First-principles data

Crystal; Method; Result
O/Mg(1 ML)/Au/Mg(0001) system; PET-MAD (a learned potential); "adsorption energy E_ads of O at 1/4 monolayer -5.48 eV; differential O chemisorption energy (1/4 → 1/2 ML) -5.66 eV; oxygen adsorption energy for the coverage step from 1/2 to 1 ML -5.54 eV; O–surface stretching frequency at 1/4 ML 289 cm⁻¹"
O_ads on Ir(111) covered with one monolayer of Zn (strain = -4%); PET-MAD (a learned potential); "adsorption energy E_ads of O at 1/4 monolayer -2.84 eV; differential O chemisorption energy (1/4 → 1/2 ML) -2.35 eV; oxygen adsorption energy for the coverage step from 1/2 to 1 ML 0.172 eV; O–surface stretching frequency at 1/4 ML 439 cm⁻¹"
oxygen adsorbed on an Ir bilayer on Ru(0001) at a strain of +4%; PET-MAD (a learned potential); "adsorption energy E_ads of O at 1/4 monolayer -3.05 eV; differential O chemisorption energy (1/4 → 1/2 ML) -2.50 eV; oxygen adsorption energy for the coverage step from 1/2 to 1 ML -1.63 eV; O–surface stretching frequency at 1/4 ML 407 cm⁻¹"
oxygen on Ni(111); r2SCAN (our DFT code); "adsorption energy E_ads of O at 1/4 monolayer -2.42 eV; differential O chemisorption energy (1/4 → 1/2 ML) -1.70 eV"
oxygen on Al(111) at +0.5% strain; BEEF-vdW (VASP, free layers: 2, k points: 12, layers: 7); "adsorption energy E_ads of O at 1/4 monolayer -4.26 eV; differential O chemisorption energy (1/4 → 1/2 ML) -4.71 eV; oxygen adsorption energy for the coverage step from 1/2 to 1 ML -4.97 eV; Δφ(θ = 1/4 ML) 0.02 eV; O–surface stretching frequency at 1/4 ML 371 cm⁻¹"
O_ads on Re(0001) covered with one monolayer of Co (strain = -3%); the mean of r2SCAN and BEEF-vdW; "adsorption energy E_ads of O at 1/4 monolayer -2.96 eV; differential O chemisorption energy (1/4 → 1/2 ML) -2.22 eV; oxygen adsorption energy for the coverage step from 1/2 to 1 ML -1.36 eV; E(swapped) − E(unswapped) for the top two layers under oxygen 0.007 eV/atom"
O_ads on V(110) covered with one monolayer of Al (strain = -0.5%); PET-MAD (a learned potential); "adsorption energy E_ads of O at 1/4 monolayer -4.89 eV; differential O chemisorption energy (1/4 → 1/2 ML) -4.94 eV; oxygen adsorption energy for the coverage step from 1/2 to 1 ML -5.60 eV; O–surface stretching frequency at 1/4 ML 407 cm⁻¹"
O_ads on Re(0001) covered with one monolayer of Al (strain = +0.8%); r2SCAN (VASP); "adsorption energy E_ads of O at 1/4 monolayer -4.71 eV; differential O chemisorption energy (1/4 → 1/2 ML) -4.46 eV; oxygen adsorption energy for the coverage step from 1/2 to 1 ML -5.17 eV; Δφ(θ = 1/4 ML) 0.46 eV; O–surface stretching frequency at 1/4 ML 491 cm⁻¹"